DFT results

[HISS] one Cl atom replacing one O atom in a-InGaZnO₄ cooled at a rate of 270 K ps⁻¹, on a fourfold O site with Zn (1.87, 1.98 Å) and In (2.08, 2.22 Å) neighbors in the pristine host, Fermi energy at the conduction band edge, with respect to ½Cl₂ and ½O₂ (remark: a learned potential made the glass; not checked against measurements; one site in one model; includes a lasting rearrangement of the glass): energy required to form the defect in charge state +1 = 2.06 eV, energy required to form the defect in charge state -1 = 2.37 eV
[rev-vdW-DF2//r2SCAN+rVV10] clean (110) facet of Mo, reaction nPrCOOH → C4H7O* + O* + H* (in which further bonds part too; nPrCOOH = butanoic acid), lateral cell area: 1.12 nm² (remark: not checked against measurements; other bonds change too): reaction energy to the adsorbed products, relative to the separated reactants = -4.22 eV
[HSE06 hybrid DFT] 4H-silicon carbide in P6₃mc, hydrogen–nitrogen complex (Hᵢ–Nᵢ), charge-state-specific ground-state geometry (remark: not checked against measurements): lowest principal value of the elastic dipole tensor for q = +1, EF = E_VBM (positive = expansive) = 7.6 eV, elastic dipole tensor, middle principal component, q = +1, EF at VBM, positive if the defect expands the lattice = 12.6 eV, largest eigenvalue of the defect force-dipole tensor at charge +1, with the Fermi level at the valence band edge (positive when the defect expands the lattice) = 31.2 eV
[RPBE ΔSCF on r2SCAN+rVV10 geometries] Ru(0001) surface with a 1/4 ML p(2×2) oxygen adlayer in hcp hollow sites, surface Ru atom (bonded to H and 9 Ru; 1.2 Å below the adsorbate-free surface's top heavy atom) beside the adsorbed product of the step Hf(NMe2)4 → Hf(NMe2)3* + NMe2*, θ = 0.99 nm⁻² (remark: its lab check passed, but had no case like this; the product may have lower forms): binding energy of the Ru 3d5/2 photoemission line (zero at the Fermi level, calibrated using one measured line) = 279.53 eV, Ru 3d5/2 CLS relative to the substrate component = -0.46 eV
[r2SCAN with half a core hole] amorphous In-Ga-Zn-O (In:Ga:Zn = 1:3:2), O atom (neighbours Ga at 1.82 Å (which has 4 O), Ga at 1.83 Å (4 O), Zn at 2.11 Å (4 O)), pristine, quenched model 2, 1 eV broadening, energies calibrated against the measured ZnO peak (remark: not checked against measurements; a learned potential made the glass): O K-edge XAS peak cross-section (1st of 5 peaks) = 1.07 Mb, cross section at the 2nd of 5 maxima in the O K-edge NEXAFS = 1.05 Mb, O K-edge XAS peak height (absolute cross section, 3rd of 5 peaks) = 0.87 Mb, photoabsorption cross-section σ at O K-edge peak 4 of 5 = 0.69 Mb, photoabsorption cross-section σ at O K-edge peak 5 of 5 = 0.47 Mb
[one-shot HSE06 on r2SCAN+rVV10 orbitals and geometries] slab model of the orthorhombic Pbcn HfO₂ (010) surface (free-standing, 6 cation layers), 4.9 x 5.7 x 5.2 Å reference cell for hkl, uncovered surfaces (remark: not checked against measurements; the k-mesh can miss a band edge): EA (bulk band edge, mean of both faces) = 1.98 eV
[r2SCAN+rVV10] amorphous SiO2 with 1.4 free OH per nm², etch step (*O)SiF3 + HF(g) + H2O(g) → *OH + H2O(g) + SiF4(g) (HF breaking the last Si-O back bond, with H2O as the proton's relay; once the site has reacted with 2 HF), at the Si that starts bonded to F at 1.56, F at 1.57, F at 1.58 and O at 1.59 Å, whose 1.59 Å bond breaks, 1.45 nm² cell (remark: one patch of a glass that a learned potential made; one site of one small amorphous model; the saddle covers only a later part of the step; the surface is metastable, as it has a lower form): change in outward dipole moment per cell from the initial surface to the transition state = -0.03 e Å
[ωB97M-V/SMD//B3LYP-D4 with no outer waters] [SiF₂(OH)₂] in aqueous solution, tetrahedral geometry, singlet state: ε_HOMO = -12.434 eV, LUMO level (possibly a diffuse orbital) = 0.574 eV, implicit solvation energy = -36.4 kJ mol⁻¹, electric dipole moment = 0.38 D
[RPBE//rev-vdW-DF2] surface dissociation step Rh(CH₂CHCH₂)* + * → Rh(CH₂CHCH)* + H* on Al/Rh-terminated RhAl(110) (remark: this method puts whole depositions too far uphill): ΔE_rxn (species adsorbed separately) = 0.54 eV
[rev-vdW-DF2] CCHCHCCCO(ads) → CCHCHCC(ads) + CO(ads) on Ir(211) (remark: not checked against measurements): ΔE_rxn (species adsorbed separately) = -1.39 eV
[HSE06 at r2SCAN's lattice] c-silicon, carbon–hydrogen complex (C_Si–Hᵢ), charge +1, C3v symmetry, local vibrational mode: the 2nd highest of 4, a bend or wag of H across its bond to C, 2-fold degenerate: harmonic mode frequency ω at a supercell size of 64 sites = 874 1/cm
[r2SCAN-D4//ωB97X-D3(BJ)] OH⁻ + SiO(OH) fragmentation channel in DEA to gaseous SiO(OH)₂ (remark: not checked against measurements): 0 K thermochemical threshold energy = 3.57 eV